Calculated properties

Formula, Space group, System, Method, Remark, Result
HfN, Fm-3m, "diffusion of interstitial argon, at rest Ar takes a site of N and pushes that atom out, at the highest saddle for diffusion in three dimensions, Ar next to 4 N and 6 Hf, host N displaced off the lattice sites", r2SCAN, -, Bader charge on Ar -0.32 e; volume of the Ar atom's Bader basin 14.2 Å3
amorphous SnO2, -, "one Ar atom, at one cell's lowest site, centred 2.71 Å from the nearest atom of the undisturbed glass, closest contact Ar to O 2.81 Å, at rest", r2SCAN+rVV10, a learned potential made the glass, Bader charge on Ar -0.01 e; greatest distance moved by any atom of the glass 0.12 Å; ΔE_strain of the amorphous host 0.08 eV
TiC, Fm-3m, "diffusion of interstitial argon, at rest Ar takes a site of C and pushes that atom out, at the highest saddle for diffusion in three dimensions, Ar next to 3 Ti and 4 C, host C displaced off the lattice sites", r2SCAN, -, Bader charge on Ar -0.27 e; volume of the Ar atom's Bader basin 15.0 Å3